Task: estimate the r2SCAN result for rock salt gallium telluride.
Answer: density 6.52 g/cm³, energy above competing phases 229 meV/atom, cohesive energy 2.77 eV/atom and states at Fermi level 0.37 per eV per atom
As measured, GaTe (monoclinic, C2/m) has a density of 5.44 g/cm³.

Q: What does r2SCAN give for Co$_{10}$Ge$_3$O$_{16}$ in R$\bar{3}$m?
A: The density is 6.02 g/cm³, the energy above competing phases is 37 meV/atom and the cohesive energy is 4.95 eV/atom.

Task: estimate the r2SCAN result for Cu$_2$ZnSiSe$_2$S$_2$ in C2.
Answer: density 4.72 g/cm³, energy above competing phases 9 meV/atom and cohesive energy 3.69 eV/atom

Q: What does r2SCAN+rVV10 give for LiPuGa$_4$ in P$\bar{6}$m2?
A: The density is 7.91 g/cm³, the energy above competing phases is -28 meV/atom, the cohesive energy is 3.38 eV/atom and the states at Fermi level is 0.56 per eV per atom.

Task: estimate the r2SCAN+rVV10 result for Ca4Sb2S in I-42d.
Answer: density 3.71 g/cm³, energy above competing phases 68 meV/atom and cohesive energy 4.01 eV/atom

Task: estimate the r2SCAN result for Cu$_5$Ga$_9$Se$_{16}$ in P$\bar{4}$m2.
Answer: density 5.37 g/cm³, energy above competing phases 7 meV/atom and cohesive energy 3.46 eV/atom

Task: estimate the r2SCAN+rVV10 result for tetraphosphorus tetrasulfide in P2$_1$/c.
Answer: density 2.27 g/cm³, energy above competing phases 23 meV/atom and cohesive energy 3.47 eV/atom
Measurements on P4S4 (α, C2/c) find a density of 2.26 g/cm³.

Q: What does r2SCAN give for Fe$_4$Zn in Fmmm?
A: The density is 7.94 g/cm³, the energy above competing phases is 9 meV/atom, the cohesive energy is 4.03 eV/atom and the states at Fermi level is 0.52 per eV per atom.

Task: estimate the r2SCAN result for Ti$_2$WO$_6$ in P4$_2$/mnm.
Answer: density 6.48 g/cm³, energy above competing phases 61 meV/atom and cohesive energy 6.68 eV/atom

Task: estimate the r2SCAN+rVV10 result for Ag$_2$HgSiTe$_2$Se$_2$ in C2.
Answer: density 6.44 g/cm³, energy above competing phases 67 meV/atom and cohesive energy 2.98 eV/atom

Task: estimate the r2SCAN result for Ti$_4$In$_2$CN in P$\bar{3}$m1.
Answer: density 6.32 g/cm³, energy above competing phases -3 meV/atom, cohesive energy 5.49 eV/atom and states at Fermi level 0.42 per eV per atom

Q: What does r2SCAN give for Lu$_2$Ni$_2$GaGe$_3$ in Immm?
A: The density is 9.35 g/cm³, the energy above competing phases is -22 meV/atom, the cohesive energy is 4.75 eV/atom and the states at Fermi level is 0.29 per eV per atom.